| compound | space group | method | remark | highest optical phonon frequency at Γ [cm-1] | experiment |
|---|---|---|---|---|---|
| rutile VO2 | P42/mnm | PET-OMat-S (machine-learned potential) | doubtful: it relaxed to a cell whose proportions differ from the given one's by over 8%; without LO-TO splitting | 768 | VO2 (low-temperature phase, P21/c): highest zone-centre phonon 710 cm⁻¹ (infrared-active, E perpendicular to a_m, infrared spectroscopy) |